Calculations on one CO2 molecule in porous organosilica glass (SiCOH) with Me/Si = 2/3 (simulation cell: Si27C18O45H54) (saddle point at a single cell's diffusion bottleneck, whose center is 2.68 Å from the closest atom of the guest-free glass, closest contact d(C–H) = 2.72 Å) with r2SCAN+rVV10 (remark: the glass is a bond-switching model; a lower path may be missing) yield a largest harmonic wavenumber of the guest species with the host immobilized of 2410 cm⁻¹, a 2nd highest harmonic vibrational wavenumber of the guest in the rigid glass of 1350 cm⁻¹, a rigid-host harmonic frequency ω of guest mode 3 (in descending order of frequency) of 640 cm⁻¹, a 4th highest harmonic eigenfrequency of the guest with the glass immobilised of 640 cm⁻¹, a 5th highest harmonic eigenfrequency of the guest with the glass immobilised of 70 cm⁻¹ and a 6th highest harmonic eigenfrequency of the guest with the glass immobilised of 60 cm⁻¹.
With r2SCAN+rVV10, we obtain for one Cl2 molecule in SiO2 in non-crystalline form (most stable site in a single supercell, center 3.34 Å from the nearest unperturbed host atom, shortest guest–host distance d(Cl–O) = 2.79 Å, static) (remark: a learned potential made the glass) a largest harmonic wavenumber of the guest species with the host immobilized of 540 cm⁻¹, a 2nd highest harmonic vibrational wavenumber of the guest in the rigid glass of 90 cm⁻¹, a rigid-host harmonic frequency ω of guest mode 3 (in descending order of frequency) of 80 cm⁻¹, a 4th highest harmonic eigenfrequency of the guest with the glass immobilised of 60 cm⁻¹ and a 5th highest harmonic eigenfrequency of the guest with the glass immobilised of 40 cm⁻¹.